Computed values

| compound | symmetry | case | method | remark | result | observed |
|---|---|---|---|---|---|---|
| AgRu | R-3m | (11-20) face, 5.4 Å film | PBEsol | - | vacuum work function 4.58 eV | - |
| LaAlB2O6 | R-3 | - | HSE06 | - | calculated max. energy gap near E_F 7.176 eV; calculated highest occupied to lowest unoccupied eigenvalue gap 7.176 eV | - |
| Ca2MnBr6 | - | sheet | HSE12s | - | valence band maximum below the vacuum level 7.95 eV | - |
| InGa4N5 | Cm | Si-on-Ga substitution (site 3 of 4), 1 in 12 | PBEsol | - | substitution energy -0.53 eV | - |
| AgSn | I4/m | (100) face, 10.6 Å film | HSE12s | - | vacuum work function 4.23 eV | - |
| Ir4Cu | I4/m | (101) face, 9.6 Å film | PBEsol | - | surface energy per unit area 3.20 J/m² | - |
| SnS | P4/nmm | (110) face, 8.8 Å film | HISS | doubtful: it includes the strain energy of another functional's geometry | surface energy per unit area 0.15 J/m² | - |
| CuMn4GaSe8 | I-4m2 | neutral Ga-on-Mn antisite, 28-atom cell | HISS | - | total magnetization of the cell 28 μB; maximum local spin moment 4.376 μB | - |
| Cr7NiMo8B8 | Cm | - | r2SCAN | - | average DOS within approximately ±0.4 eV of the Fermi level 0.674 states/eV per atom; E_mix (ref. CrMoB and NiMoB, both P4/nbm) 7.763 meV per atom | - |
| SiGe | Pmma | (100) surface, 7.8 Å film, hydrogen-capped | r2SCAN | - | valence band maximum below the vacuum level 4.67 eV | - |
| Al2TeSeS3 | Cm | - | PBEsol+D3 | - | harmonic mean of the directional hole effective masses 0.372 m_0 | - |
| In4Ga3PAs6 | P1 | - | HSE06 | - | calculated max. energy gap near E_F 0.793 eV; calculated highest occupied to lowest unoccupied eigenvalue gap 0.793 eV | - |
| Rb2MgHF3 | Immm | (100) face, 10.1 Å film | PBEsol | - | surface energy per unit area 0.37 J/m² | - |
| Y6Cu4AgAu | I4/mmm | - | PET-MAD-S 1.6 (machine-learned potential) | - | v_t (polycrystal) 2.140 km/s; Debye temperature (elastic) 255.4 K | - |
| AuGaS2 | Cc | - | PET-MAD-S 1.6+D3(BJ) (machine-learned potential) | - | softest optical mode frequency at q = 0 (negative if unstable) 59.53 cm^-1 | - |
| BaAg2In2 | P4/nmm | (100) face, 4.8 Å film | r²SCAN+SOC | doubtful: it includes the strain energy of another functional's geometry | surface energy per unit area 0.68 J/m² | - |
| wurtz-stannite Cu2CdSiS4 | - | - | HSE06 | - | calculated max. energy gap near E_F 2.335 eV; calculated highest occupied to lowest unoccupied eigenvalue gap 2.335 eV | band gap = 2.45 eV (wurtz-stannite, 300 K, indirect) |
| V4Fe5Al | P4/mmm | (110) surface, 8.0 Å film | r2SCAN | doubtful | calculated VBM–CBM gap 0.00 eV | - |
| Mg2Sc3Cu | P4/mmm | (110) face, 9.2 Å film | OFR2 | - | calculated VBM–CBM gap 0.00 eV | - |
| Ag3In2Sn2 | C2/m | (001) face, 9.6 Å film | r²SCAN+SOC | - | vacuum work function 4.33 eV | - |
| T′-La4Ni3O8 | - | Cl-on-Ni substitution (site 2 of 2), 1 in 6 | r2SCAN | - | a 4.000 Å; cell length c 26.41 Å; ⟨d_NN⟩ (dopant site, 4-fold coordination) 2.589 Å; relative change in volume per atom 3.333 % | - |
| NpPd2Si2 | I4/mmm | (100) surface, 6.0 Å film | PBEsol+SOC | not the ground state | average DOS within approximately ±0.2 eV of the Fermi level 1.479 states/eV per atom; maximum local spin moment 3.625 μB; maximum on-site orbital magnetic moment (absolute value) 3.904 μB | - |
| perovskite InCrO3 | - | (001) face, 10.3 Å film | LDA+U | not the ground state | valence band maximum below the vacuum level 5.61 eV | - |
| In2Al3As4Sb | I-4m2 | Sn substituting for As (site 2 of 2), 1 in 12 | LDA | doubtful: it includes the strain energy of another functional's geometry | substitution energy 1.74 eV | - |